Calculated properties

* Al1 Rh2 Zn1 (P4/mmm, no. 123): r²SCAN computed band gap Eg 0.00 eV